{"formula": "ZrTaCSn", "sg": "P-3m1, No. 164", "case": "B incorporated on the C sublattice (B_C) (next to 6 Zr), 1-in-8 replacement", "xc": "HSE06", "remark": "doubtful", "energy of substitution [eV]": 0.77}
{"formula": "A15 V₃Pd", "sg": "Pm-3n, No. 223", "case": "In incorporated on the vanadium sublattice (In_V), 1-in-24 replacement", "xc": "r2SCAN+rVV10", "energy of substitution [eV]": 0.28}
{"formula": "La3TiAlS7", "sg": "P63", "case": "Sn substituting for Al, 1 in 4", "xc": "WC", "remark": "doubtful: it includes the strain energy of another functional's geometry", "energy of substitution [eV]": 2.84}
{"formula": "SrZn₅", "sg": "P6/mmm, No. 191", "case": "Zr incorporated on the Sr sublattice (Zr_Sr), 1-in-6 replacement", "xc": "SOGGA", "remark": "doubtful: it includes the strain energy of another functional's geometry", "energy of substitution [eV]": 0.35}
{"formula": "MgCdSi₂P₄", "sg": "I-4, No. 82", "case": "Ge incorporated on the Si sublattice (Ge_Si) (site 1 of 2), 1-in-8 replacement", "xc": "rSCAN", "remark": "doubtful: it includes the strain energy of another functional's geometry", "energy of substitution [eV]": 0.50}
{"formula": "NbTi2SiC4", "sg": "P3m1", "case": "B substituting for C (next to 3 Si and 1 Ti), 1 in 16", "xc": "r²SCAN", "energy of substitution [eV]": 0.91}
{"formula": "CaZnTeO5", "sg": "C2/c", "case": "Cd substituting for Zn, 1 in 4", "xc": "PET-OMat-S (machine-learned potential)", "energy of substitution [eV]": 1.32}
{"formula": "HfNb₂CN₂", "sg": "I4mm, No. 107", "case": "F incorporated on the C sublattice (F_C), 1-in-5 replacement", "xc": "HSE06", "remark": "doubtful", "energy of substitution [eV]": -0.93}
{"formula": "Sr₂Ag", "sg": "C2/m, No. 12", "case": "Ba incorporated on the Sr sublattice (Ba_Sr) (3-fold site), 1-in-24 replacement", "xc": "GGA-PBEsol", "energy of substitution [eV]": 0.10}
{"formula": "V₂Ru₃Zn", "sg": "P4/mmm, No. 123", "case": "Au incorporated on the Ru sublattice (Au_Ru) (next to 6 Ru and 8 V), 1-in-12 replacement", "xc": "GGA-PBEsol", "energy of substitution [eV]": 1.09}
{"formula": "LaYIn₆", "sg": "P4/mmm, No. 123", "case": "Zn incorporated on the In sublattice (Zn_In) (next to 8 In, 2 La and 2 Y), 1-in-24 replacement", "xc": "HSE06", "energy of substitution [eV]": 0.41}
{"formula": "LaIr₂SnGe", "sg": "Cmme, No. 67", "case": "Pt incorporated on the Ir sublattice (Pt_Ir) (5-fold site), 1-in-12 replacement", "xc": "vdW-DF-cx", "remark": "doubtful: it includes the strain energy of another functional's geometry", "energy of substitution [eV]": -0.76}
{"formula": "Ga₃AlBAs₅", "sg": "Cm, No. 8", "case": "Si incorporated on the Ga sublattice (Si_Ga) (site 2 of 3), 1-in-15 replacement", "xc": "MACE-MPA-0 (machine-learned potential)", "energy of substitution [eV]": 0.60}
{"formula": "Sr2HgO2Br2", "sg": "C2/m", "case": "In substituting for Hg, 1 in 4", "xc": "MACE-MPA-0 (machine-learned potential)", "energy of substitution [eV]": -0.58}
{"formula": "Nb₄GaC₂P", "sg": "P-6m2, No. 187", "case": "Sn incorporated on the Ga sublattice (Sn_Ga), 1-in-4 replacement", "xc": "GGA-PBEsol", "energy of substitution [eV]": 0.26}
{"formula": "CrMnAs", "sg": "P4/nmm", "case": "Ti substituting for Mn, 1 in 8", "xc": "r²SCAN", "remark": "doubtful: it includes the strain energy of another functional's geometry", "energy of substitution [eV]": -0.98}